Calculated properties

[r2SCAN with independent particles and G0W0's gap, at long wavelengths] InGa3N4 in Cm: static birefringence Δn (IPA) = 0.037, n(0) (IPA) = 2.31
[r2SCAN+U+rVV10] Mo3Fe2O12 in #60: net magnetic moment μ = 0.0 μB per atom
[DFT-r2SCAN] Au5Mn2 in #12: net magnetic moment μ = 0.0 μB per atom
[DFT-r2SCAN] MgPd2 in Pnma, (210) surface: work function Φ = 4.4 eV
[r2SCAN+rVV10] Zn4SeS3 in Pmm2: enthalpy of formation = -0.9 eV per atom
[DFT-r2SCAN] MoWB in #69: atomic volume = 12 Å³ per atom
[DFT-HSE06] Al2GaK4Si3O12Br in #9: calculated energy gap = 5.8 eV
[r2SCAN, from the Fermi surface] CdPtY4 in #216: average plasma frequency ωp = 1.51 eV
[r2SCAN0, of the electrons alone, at long wavelengths] phoenicochroite (CrPb2O5): birefringence magnitude = 0.125, refr. index = 2.085; vs measured: refractive index = 2.65 (phoenicochroite, at 589 nm, greatest principal value)
[DFT-r2SCAN] Rb2NdAs5O15 in Cc (remark: 4f moments left out): net magnetic moment μ = 0.0 μB per atom
[DFT-r2SCAN] Au2TbSi2 in #139: atomic volume = 18 Å³ per atom
[DFT-r2SCAN] Ir2Sc6O in #14: volumetric mass density = 6.65 g cm⁻³, energy relative to competing phases = 35 meV/atom, cohesive energy Ec = 5.88 eV per atom, DOS at EF = 0.72 per eV per atom
[DFT-HSE06] Sn5Te6 in #12: net magnetic moment μ = 0.0 μB per atom
[DFT-r2SCAN] Al2Se3 in #9: phononic thermal conductivity κph parallel to the crystallographic a axis at 300 K from the BTE at the r2SCAN level = 4.97 W m⁻¹ K⁻¹, κ_lat,b (300 K, BTE, r2SCAN) = 4.20 W m⁻¹ K⁻¹, κph ∥ c (300 K, BTE, r2SCAN) = 6.93 W m⁻¹ K⁻¹, phonon MFP at 50% of cumulative κL at 300 K from the Boltzmann transport equation with r2SCAN = 87.1 nm, mean κ_lat at 300 K with no phonon–isotope scattering (r2SCAN phonon BTE) = 5.34 W m⁻¹ K⁻¹, r2SCAN BTE 4ph share of heat-carrying phonon scattering at T = 300 K = 12.0 %
[PBEsol, with HSE06's band energies] Al5As3Se3 in #25: acoustic-phonon resistivity share ρac/ρ for electrons (nearest 5%) = 10 %, electron transport relaxation time τe = 41 fs, μe (best axis, full e–ph matrix elements) = 210 cm²/(V s), thermopower magnitude at an electron density of 10¹⁸ cm⁻³ from the same model = 390 μV K⁻¹, DOS effective mass m*d of electrons with HSE06 band energies = 0.56 m₀, acoustic scattering fraction of the p-type resistivity ρac/ρ (nearest 5%) = 5 %
[DFT-r2SCAN] cubic Laves phase Rh2La: net magnetic moment μ = 0.0 μB per atom
[Boltzmann equation in the hybrid HSE06] MoAlO3 in #15, temperature: 300 (remark: without scattering by spins): average κL at 300 K (HSE06, BTE) = 17.50 W m⁻¹ K⁻¹, HSE06 Boltzmann-transport lattice thermal conductivity κl along the poorest-conducting direction at 300 K = 15.96 W m⁻¹ K⁻¹, max/min LTC anisotropy at 300 K (DFT-HSE06 + BTE) = 1.18
[r2SCAN's bands fitted to HSE06's (with spin-orbit coupling)] Cu2Ba4O7 in #14: band-gap energy of the bands employed, from HSE06 with spin-orbit coupling (SOC) = 2.13 eV
[DFT-r2SCAN] orthorhombic LaInO3 in Pnma: volumetric mass density = 7.12 g cm⁻³, energy relative to competing phases = -31 meV/atom, cohesive energy Ec = 5.77 eV per atom
[DFT-r2SCAN] AlAsO4 in #82: minimum directional electron effective mass = 0.54 m₀, electron effective mass in the heaviest direction = 0.58 m₀, vertical energy gap from the conduction band edge to the next band up = 3.92 eV, minimum interband spacing to the next-higher band over near-edge electron states = 3.84 eV, splitting between the spin-up and spin-down conduction band minima = 0.00 eV, hole effective mass in the lightest direction = 14.23 m₀
[DFT-r2SCAN] ordered Mg0.25Cd0.5Zn0.25O in #74: K0 = 161 GPa
[DFT-r2SCAN] PaSc2Fe in Pnma (remark: the magnetic order is undecided): largest site-resolved magnetic moment = 0.18 Bohr magnetons, net magnetization = 0.11 T, absolute DOS spin polarization at EF = 27 %, E(lowest non-FM order) − E(FM) = 2 meV per magnetic atom
[DFT-r2SCAN] Zn8Ni4Y in #139: elastic shear modulus = 51.9 GPa, Young's modulus (Y) = 137 GPa
[DFT-r2SCAN] Cd5RhTb6 in #71: volumetric mass density = 9.00 g cm⁻³, energy relative to competing phases = 7 meV/atom, DOS at EF = 0.65 per eV per atom
[r2SCAN+rVV10] ordered Mg0.2Hg0.8Te in #119: net magnetic moment μ = 0.0 μB per atom
[DFT-HSE06] InNaTe2 in #140: calculated lowest direct bandgap = 1.59 eV, calculated Eg^SOC = 1.30 eV, volumetric mass density = 5.16 g cm⁻³, energy relative to competing phases = 20 meV/atom
[DFT-r2SCAN] Mo7Zr in #229: enthalpy of formation = 0.0 eV per atom
[HSE06 with spin-orbit coupling where it matters, at 300 K] chalcopyrite GaCuS2: density of states effective mass of holes calculated with the HSE06 hybrid functional = 0.85 m₀
[DFT-r2SCAN] AlFe14Ti (021) surface in #65: surface formation energy = 2.4 J/m²
[DFT-r2SCAN] Fe4Nb4Si7 (211) surface in #139: work function Φ = 4.2 eV
[an optimally tuned hybrid (PBE-based, with a spin-orbit correction)] Hf3SiO8 in #121: calculated smallest vertical gap minus fundamental gap at the optimally tuned hybrid level = 0.23 eV
[DFT-r2SCAN] InFe3Si2 (10-10) surface in #191: work function Φ = 4.4 eV